rhombohedral AuCdNiSr (space group R3m, #160), +3% biaxial strain in the (11-20) plane
functional: r²SCAN
remark: doubtful
energy relative to the unstrained cell: 7.786 meV/atom

AlB2-type HfB2 (space group P6/mmm), +1% uniaxial strain along [1-100]
functional: PET-OMAD-S (machine-learned potential)
energy relative to the unstrained cell: 1.412 meV/atom
uniaxial stress, positive in tension: 4.784 GPa

Ruddlesden-Popper Ba2O4Zr (space group I4/mmm, #139), +2% uniaxial strain along [100]
functional: GGA-PBEsol
energy relative to the unstrained cell: 3.737 meV/atom
uniaxial stress, positive in tension: 3.700 GPa

cubic CuHf2Ru (space group Fm-3m, #225), -0.8% uniaxial strain along [110]
functional: PET-OMAD-S (machine-learned potential)
energy relative to the unstrained cell: 0.427 meV/atom
uniaxial stress, positive in tension: -1.041 GPa

stannite-type Cu2HgSiTe4, +3% biaxial strain in the (110) plane
functional: PET-MAD-S 1.6+D3(BJ) (machine-learned potential)
energy relative to the unstrained cell: 15.34 meV/atom
mean in-plane stress, positive in tension: 2.842 GPa

zinc-blende gallium mononitride (space group F-43m, #216), +2.25% uniaxial strain along [111], other dimensions held
functional: r²SCAN
energy relative to the unstrained cell: 7.010 meV/atom
uniaxial stress, positive in tension: 8.787 GPa

ilmenite-type zinc metatitanate (space group R-3, #148), -1.2% biaxial strain in the (0001) plane
functional: PET-OMat-S (machine-learned potential)
energy relative to the unstrained cell: 3.612 meV/atom
mean in-plane stress, positive in tension: -4.564 GPa

orthorhombic tridymite (silicon(IV) oxide) (space group C2221, #20), +1% biaxial strain in the (100) plane
functional: r²SCAN
energy relative to the unstrained cell: 0.837 meV/atom
mean in-plane stress, positive in tension: 0.893 GPa

tetragonal AgGaSe2 (silver selenogallate) (space group P-4m2, #115), +2.4% uniaxial strain along [110], other dimensions held
functional: LAK
energy relative to the unstrained cell: 2.797 meV/atom
uniaxial stress, positive in tension: 1.415 GPa

cubic BaZrO3 (space group Pm-3m), +1.5% shear strain between [110] and [001]
functional: PET-MAD-S 1.6 (machine-learned potential)
energy relative to the unstrained cell: 0.902 meV/atom
shear stress: 1.303 GPa

monoclinic CdCuGaS3 (space group Cm, #8), -1.5% biaxial strain in the (001) plane
functional: GGA-PBEsol
energy relative to the unstrained cell: 2.788 meV/atom
mean in-plane stress, positive in tension: -1.484 GPa

trigonal ordered Ta0.5Nb0.5SiC2 (space group P3m1, #156), -4.5% biaxial strain in the (10-10) plane, other dimensions held
functional: r²SCAN
energy relative to the unstrained cell: 87.01 meV/atom
mean in-plane stress, positive in tension: -27.66 GPa